Computed values

r²SCAN run on ZrTa3N6 in P21/m, No. 11 finished: crystal density = 10.88 g/cm3, energy above the convex hull of competing phases = 27 meV per atom, cohesive energy Ec = 7.21 eV atom⁻¹, DOS at the Fermi level = 0.17 per eV per atom
r²SCAN run on Ag2In2GeS6 in Cc finished: V/N = 23.6 Å^3/atom
r²SCAN run on Ca3CoC4 in C2/m, No. 12 finished: V/N = 15.2 Å^3/atom
r2SCAN+rVV10 run on Cu2ZnSiTe2S2 in Fmm2, (113) surface finished: surface energy γ = 0.53 J/m2